Computed values

low quartz (silicon dioxide), vacancy–P defect pair (v_Si–P_Si), charge 0, spin 1/2, about C1 symmetry, nucleus: P with 4 O at 1.45 to 1.58 Å, part of the defect, 3.87 Å from the atom with the most spin | HSE06 (remark: the isotropic part lacks core polarization) | ³¹P isotropic hyperfine interaction a_iso: -0.14 MHz | ³¹P anisotropic hyperfine coupling constant b (A∥ = a + 2b): 0.54 MHz
H_O in low-density a-InGaZnO₄ (5.24 g/cm³), charge 0, with H bonded to Ga at 1.59 Å, and 2.83 Å from the nearest O | r2SCAN (remark: a learned potential made the glass) | H Bader charge: -0.43 e
CH₃CHCH* → CH₃CCH* + H* on Ru/Si-terminated RuSi(110) with the CsCl structure | r2SCAN+rVV10//rev-vdW-DF2 (remark: not checked against measurements) | surface reaction energy ΔE, each adsorbate in its own cell: 0.57 eV
a-TiO₂ (4.1 OH/nm²), tricarbonyl(trimethylenemethane)ruthenium adsorbed on a full inhibitor layer of acetic acid (bound by AcOH + OH* → C2H3O2* + H2O; 4.1 per nm²), 1.46 nm² cell | transition-state theory on optB88-vdW//r2SCAN+rVV10 (remark: not checked against measurements; one patch of a glass that a learned potential made; with estimated vibrations) | Arrhenius activation energy of molecular desorption at 250 °C: 0.87 eV | decadic logarithm of the molecular desorption rate constant in s⁻¹ at 150 °C: 7.2 | decadic logarithm of the molecular desorption rate constant in s⁻¹ at 250 °C: 9.2 | decadic logarithm of the molecular desorption rate constant in s⁻¹ at 350 °C: 10.5
reaction Si2H6* → 2 SiH3* on Si-terminated C54-TiSi2(111) | harmonic transition-state theory on RPBE//rev-vdW-DF2 (remark: no saddle, as the path falls straight to the products) | lg(k_rev/s⁻¹) at 300 °C, site-normalised, unit coverages: 4.5 | log₁₀ of the surface reaction probability per collision from the gas phase at 300 °C: -12.1
CH₃CH₂CH* ⟶ CH₃CH₂C* + H* at the Al-terminated (110) facet of γ-phase TiAl | optB88-vdW//rev-vdW-DF2 (remark: not checked against measurements) | surface reaction energy ΔE, each adsorbate in its own cell: -0.41 eV
surface reaction Ta(NH₃)I₂(ads) → Ta(NH₂)(HI)I(ads) on N-terminated ε-TaN(10-11) | harmonic transition-state theory on optB88-vdW//rev-vdW-DF2 (remark: the same calculation in rev-vdW-DF2 missed its lab check on barriers; the barrier may be far too high, as the path may not begin at the reactant's lowest pose; only an estimate, as no saddle converged) | log10(kf/s⁻¹) at 200 °C: -7.1 | log10(kf/s⁻¹) at 300 °C: -3.8 | log10(kf/s⁻¹) at 400 °C: -1.4 | log10(k_−1/s⁻¹), reverse step, T = 300 °C: 7.2
HfO₂ (hafnia) (#29), missing Hf atom (v_Hf), net spin 1 μB at charge -1 and 0 μB at charge -2 | DD-r2SCAN (remark: such values missed their lab check) | vertical photoluminescence energy for electron capture at charge -1: 2.96 eV | vertical excitation energy from the defect level to the CBM, initial charge state -2: 6.14 eV | Eem for hole capture at q = -2 (vertical, if radiative): 0.74 eV | E_opt (vertical), hole photoionization to the valence band from charge -1: 3.92 eV
aqueous cleavage of the Si-O bond of SiF2-O in the ring SiF2O(SiH2O) (a cluster model of strained SiO2) by F⁻, 3 further explicit waters, etchant at 1 mol/L, an alternative to the lowest path found, associative path | ωB97M-V/SMD//B3LYP-D4 (remark: this method missed its lab check; rough, as a constrained structure stands in for a saddle) | largest free energy barrier at 25 °C measured from the reactants or any preceding minimum: 45.3 kJ/mol
complex formation in water (SO₄²⁻ + [Ce(H₂O)₈]³⁺ ⇌ [Ce(SO₄)(H₂O)₇]⁺ + H₂O), ligand, in any protonation state: sulfate | ωB97M-V/SMD//B3LYP-D4 with no outer waters (remark: this method missed its lab check; the method's mean absolute error on like measurements is 8.1 log units) | log10 of the association constant at 25 °C: 10.6 | standard reaction free energy ΔG° at 25 °C: -60.7 kJ/mol
AuAl (#11), stoichiometric crystal, cell with β = 92° | RPBE + transition-state theory with r2SCAN vibrations (remark: the same calculation in r2SCAN missed its lab check on diffusion in compounds; a lower path may exist) | Arrhenius activation energy at 300 °C of the net-transport (not tracer) diffusivity of whole formula units (across (001)): 1.76 eV | log10 of the net-transport (not tracer) diffusivity of whole formula units in cm²/s at 100 °C (across (001)): -24.1 | log10 of the net-transport (not tracer) diffusivity of whole formula units in cm²/s at 300 °C (across (001)): -15.8 | log10 of the net-transport (not tracer) diffusivity of whole formula units in cm²/s at 400 °C (across (001)): -13.5
SiO₂/4H-SiC(11-20) interface, model's 52 O atoms bonded to two Si in the amorphous SiO2 in a stack | PBEsol on HSE06 geometries (remark: atoms' shifts narrowly missed their lab check; one small model of the interface) | mean initial-state O 1s BE shift vs. the mean line inside the a-SiO₂: 0.06 eV | lowest value of the initial-state O 1s core-level shift (CLS) with the mean line inside the a-SiO₂ layer taken as zero: -0.25 eV | highest initial-state O 1s CLS from the average line in the interior of the amorphous SiO₂: 0.47 eV
a-Si₃N₄ slab terminated by NH₂ (4.3 nm⁻²) and NH (4.3 nm⁻²), dimethylbis(methylcyclopentadienyl)hafnium adsorbed on a full inhibitor layer of acetylacetone (enol) (bound by Hacac + NH2* → C5H7O2* + NH3; 3.4 per nm²), less one molecule per cell,, 1.16 nm² cell | transition-state theory on HSE06-D3(BJ)//r2SCAN+rVV10 (remark: not checked against measurements; one patch of a glass that a learned potential made; the slab has a lower form; with estimated vibrations) | Arrhenius activation energy of molecular desorption at 250 °C: 0.82 eV | decadic logarithm of the molecular desorption rate constant in s⁻¹ at 150 °C: 8.6 | decadic logarithm of the molecular desorption rate constant in s⁻¹ at 250 °C: 10.5 | decadic logarithm of the molecular desorption rate constant in s⁻¹ at 350 °C: 11.7
Al (aluminum), substitutional Si atom (Si_Al) | r2SCAN (remark: the same calculation in PBEsol missed its lab check) | diagonal component of the isotropic elastic dipole tensor, P11 = P22 = P33 (positive for lattice expansion): -1.4 eV
ZrO₂(-111) (monoclinic, hydroxylated, bridging OH at 4.5 nm⁻²), C atom (bonded to 3 H and C) of intact adsorbed EtSH, coverage 0.75 per nm² | r2SCAN ΔSCF on r2SCAN+rVV10 geometries (remark: its lab check passed, but had no case like this; at best metastable, as a reacted form is lower) | C 1s core-electron binding energy (CEBE) from the adsorbate-free substrate's vacuum level on a scale anchored to one measured line: 290.08 eV
Ru (ruthenium metal) (#194), titanium on the ruthenium site at the prism-plane a-type edge dislocation, Burgers vector 1/3⟨11-20⟩, line along [0001], glide plane (1-100), one defect per 8.5 Å of line | r2SCAN on PBEsol geometries (remark: this method missed its lab check in other metals) | defect–dislocation interaction energy, with attraction counted as positive: 1.15 eV
CCHC on O/Rh(111) at an O precoverage of 7.9 atoms/nm², 1.01 nm² cell | rev-vdW-DF2 (remark: the layer rearranges into a higher form than its reference, and a lower one may exist; the search may have missed a lower arrangement of the layer) | minimum adsorbate–surface C–Rh distance: 1.94 Å | intra-adsorbate C–C bond length: 1.44 Å | C–H bond distance in the adsorbate: 1.09 Å
a free-standing (101) film of 8 cation layers cut from polar orthorhombic (Pca21) Hf0.5Zr0.5O2, polar axis c, Hf and Zr in alternate planes, with 5 H2O taken up on each face per 37 Å² cell | r2SCAN+rVV10 (remark: not checked against measurements) | separation of cation layers 7 and 8 (layer 1 at the face with positive polarization charge): 1.840 Å
clean W(110) surface, H2 adsorbed on a full inhibitor layer of butanethiol (bound by BuSH → C4H9* + S* + ½ H2; 2.7 per nm²), 1.48 nm² cell | r2SCAN+rVV10 | d(H_ads–S_surf), shortest: 3.15 Å | net Bader charge of the adsorbed molecule: -0.01 e
gas-phase dissociative ionization e⁻ + GeH(NMe2) → GeH⁺ + NMe2 + 2 e⁻ | CCSD(T)//ωB97X-D3(BJ) (remark: not checked against measurements) | reaction threshold energy from thermochemistry at 0 K: 11.18 eV
a-InGaZnO (In:Ga:Zn = 1:3:6), In atom (with a share of the trapped electrons; neighbours O at 2.09, 2.29, 2.37 and 2.52 Å; nearest metal Zn at 2.97 Å; 1.81 Å from the defect) at an O vacancy (charge 0; the missing O was bonded to 2 In, 1 Ga and 1 Zn; nearest metals Zn at 1.8 Å, In at 1.8 Å, Ga at 2.3 Å, In at 2.6 Å and Zn at 3.3 Å) | HSE06 on r2SCAN geometries (remark: such values missed their lab check, which had only other elements; a learned potential made the glass; it may ionize in a larger cell) | C_Q (e²qQ/h) of ¹¹⁵In: -361 MHz | asymmetry parameter of the nuclear quadrupole interaction: 0.39
amorphous indium-zinc oxide (5:1 In:Zn), O atom (bonded to 4 In at 2.12 to 2.29 Å), defect-free, quenched sample 1 | HSE06 on r2SCAN geometries (remark: such values missed their lab check; a learned potential made the glass) | electric quadrupole coupling constant C_Q of the O-17 nucleus: 2.29 MHz
amorphous In-Zn oxide (In:Zn = 1:3), O atom (bonded to 1 In and 3 Zn; 2.70 Å from the defect) at interstitial H (charge -1; as H on metal; nearest metals Zn at 1.6 Å, Zn at 1.9 Å, In at 2.7 Å, Zn at 2.9 Å and Zn at 2.9 Å) | HSE06 on r2SCAN geometries (remark: such values missed their lab check; a learned potential made the glass; usually not the lowest form at this charge; includes a lasting rearrangement of the glass; the sign means little, as η is near 1) | electric quadrupole coupling constant C_Q of the O-17 nucleus: 2.48 MHz
hydroxylated wurtzite ZnO(0001) (5.6 bridging OH/nm²), butanethiol adsorbed, 1.08 nm² cell | ωB97M-V//r2SCAN+rVV10 (remark: not checked against measurements; includes a rearrangement of the surface; the polar slab has an unscreened field) | E_ads of the molecule (negative = bound): -0.86 eV
gas-phase reaction ZnHPh → Zn + C6H6 | r2SCAN-D4//PBE0-D3(BJ) (remark: not checked against measurements) | Δ‡H at 298 K (one step): 308.9 kJ/mol
thermal ALD of Ni2Si on Ni-terminated δ-Ni2Si(100) (axes b < a < c) from Ni(iPr-dad)2, then Si3H8, doses: 10 Pa for 2 s then 100 Pa for 10 s, with 5 s purges, iPr-dad: 1,4-diisopropyl-1,4-diazabutadiene | a mean-field microkinetic model on r2SCAN+rVV10//rev-vdW-DF2 (worse than guessing on published processes) (remark: this model missed its lab check; growth from the precursor alone may be false; the model has no sink for the precursor's carbon, so any that stays limits growth; saturation is unsure, as dense layers rebuild the surface; no growth of Ni2Si, with solid C favoured; that may be false, as this functional puts deposition too far uphill; a gap in growth may be false, as a full layer can jam in the model) | net areal density of Ni atoms added per cycle at 400 °C: 0.045 atoms/nm² | net areal density of Si atoms added per cycle at 400 °C: 0.089 atoms/nm²
titanium-doped ZrO₂ in the polar Pca2_1 phase, Ti on 9.38% of cation sites, stress-free, one quasi-random Zr29Ti3O64 cell, uniform polarization reversal with oxygen crossing the cation planes, through Pbcm | r2SCAN+rVV10 (remark: not checked against measurements) | transition-state energy for polarization switching, relative to the initial polar state: 114.9 meV per formula unit | ΔE between final and initial polarization states, E_final − E_initial, with dopants kept on their original sites: 0.4 meV per formula unit | spontaneous polarization Ps (half the switched charge along c): 72.3 μC cm⁻²
clean Cu(111) surface, full inhibitor layer of imidazole (bound by imidazole → C3H3N2* + ½ H2), 1.48 nm² cell, 6.1 molecules per nm² | rev-vdW-DF2//r2SCAN+rVV10 (remark: r2SCAN+rVV10 missed its lab check on layers' densities and losses) | average ΔE of reaction per molecule: -0.34 eV | reaction energy of putting back the most weakly held molecule: -0.05 eV
Cl⁺ fragment ion production via e⁻ + PtOCl → PtO + Cl⁺ + 2e⁻ in the gas phase | B2GP-PLYP-D3(BJ)//ωB97X-D3(BJ) (remark: not checked against measurements; a ground state's spin is unsure) | reaction threshold energy from thermochemistry at 0 K: 15.94 eV
gaseous Me2S2, name: dimethyl disulfide | binary-encounter-Bethe (BEB) theory on Hartree-Fock orbitals with an ωB97M-V threshold | maximum total electron ionization cross section σ_max: 13.1 Å²
a-InGaZnO (In:Ga:Zn = 1:3:2), O atom (bonded to 1 In and 2 Ga; to 3 Ga without the defect; 2.89 Å from the defect) at an O vacancy holding one H (charge -1; as H on metal; the missing O was bonded to 1 In and 2 Ga; nearest metals Ga at 1.8 Å, Ga at 2.0 Å, Ga at 2.8 Å, In at 3.0 Å and Zn at 3.3 Å) | HSE06 on r2SCAN geometries (remark: such values missed their lab check; a learned potential made the glass; metals trap two of the electrons, and in HSE06 such forms are almost never as stable as charge +1; includes a lasting rearrangement of the glass) | electric quadrupole coupling constant C_Q of the O-17 nucleus: 4.63 MHz
gas-phase dissociation WOF4(NHMe2) → WF4(NHMe2) + O | ωB97M-V//ωB97X-D3(BJ) (remark: not checked against measurements) | BDE at 0 K: 7.00 eV